Within HSE, In3AlSb4 (R3m) is found to have a computed lowest direct bandgap of 0.663 eV.